We ran r2SCAN+D4 on Li4O(SO4) in F-43m, no. 216 and found that its density is 1.99 g/cm³ and its energy above competing phases is 80 meV/atom.